Computed values

Compound; Symmetry; Case; Method; Remark; WF [eV]
B33 HfNi; -; (0 1 0)-oriented surface, 9.7 Å thick film; GGA-PBEsol; -; 3.9
InSbTe3; R3m; sheet, 2 layers; PBE+D3(BJ); doubtful; 5.1
NiAl2; Immm; (0 0 1)-oriented surface, 4.0 Å thick film; LDA; -; 4.1
Au2InGa2; P63/mmc; (0001)-oriented surface, 6.4 Å thick film; r²SCAN; doubtful: the k-mesh, or the interpolation on it, may be too coarse; 4.2
FeB-type YNi; -; (0 1 0)-oriented surface, 6.1 Å thick film; GGA-PBE; -; 3.5
HfNiSi2; Pmn21; (100) surface, 3.9 Å film; GGA-PBEsol; doubtful; 4.3
ThN; -; (001) slab, thickness ≈ 13 Å; LDA; doubtful; 2.0
HfZrTiSe6; -; Ti-site Bi (Bi_Ti) in a sheet, substitution level 1/4; GGA-PBE; -; 5.6
Ni2GeSi; Pmc21; (0 1 0)-oriented surface, 5.6 Å thick film; LDA; -; 4.5
LaTiGe2; Cmcm; (0 0 1)-oriented surface, 8.3 Å thick film; r²SCAN; -; 3.4
covellite CuS; -; (0001)-oriented surface, 13.7 Å thick film; BLYP; -; 3.5
NbAl5; P6322; (10-10) surface, 13.0 Å film; r²SCAN; -; 3.9
TaMo3N4; -; (10-10) slab, thickness ~7 Å, As replacing the outermost N atoms; LDA; -; 5.3
Li2AuGa; F-43m; (1 1 0)-oriented surface, 4.4 Å thick film; AM05; -; 2.9
Pt2Pd3; C2/m; (1 0 0)-oriented surface, 12.1 Å thick film; WC; -; 5.2
In2SeS; -; neutral In-on-Se antisite (In_Se) in a sheet, 36-atom simulation cell; GGA-PBE; doubtful; 5.3